Computed values

formula  space group  system  functional  result
antifluorite lithium sulfide  Fm-3m  -  r2SCAN  theoretical minimum vertical gap between the valence and conduction bands 4.96 eV
tetragonal BePa₂B₁₀  I4/mmm  -  r2SCAN  maximum phonon frequency ω_max at the Gamma point (no NAC) 1284 cm⁻¹; lowest optic-mode frequency ω_opt,min 80 cm⁻¹; root-mean-square vibrational frequency 640 cm⁻¹
triclinic Al₆Ni₇SrO₁₈  P-1  temperature: 300  Boltzmann equation in the hybrid HSE06  mean ratio of phonon linewidth to phonon frequency at 300 K from the Boltzmann equation with HSE06 force constants 1.64 %; wave-like tunneling fraction of κL at 300 K from the Boltzmann transport equation with HSE06 18.52 %
Zr4N3  P63/mmc  -  PBEsol  magnetic moment per atom 0.0 μB/atom
orthorhombic thionyl fluoride  Pmn2₁  -  BSE on r2SCAN  S K-edge linear dichroism 1.79 Mb; BSE core-exciton binding energy of the first S K-edge peak 6.9 eV
tetragonal InAu₃Pd₄  I4/mmm  -  r2SCAN  V/N 16 A^3/atom
CoAl2  Fm-3m  -  r2SCAN  ΔHf -0.2 eV per atom
Ru2TiGe  P4/mmm  -  r2SCAN  B0 236 GPa
BaCu2O4  Fmmm  -  HSE06+D3  theoretical energy band gap 2.7 eV
hexagonal Mg₂La₅N₆  P6₃/mmc  -  r2SCAN  ΔHf -1.3 eV per atom
Pt7Al3O6  R-3m  -  r2SCAN  theoretical energy band gap 0.0 eV
Au2PbP2  Cmcm  -  r2SCAN+rVV10  ΔHf -0.2 eV per atom